Computed values

triclinic AlGa4NP4 (P1, no. 1) | HSE06 | ΔH_mix relative to Al5NP4 (I-4) and Ga5NP4 (I-4): -7.109 meV per atom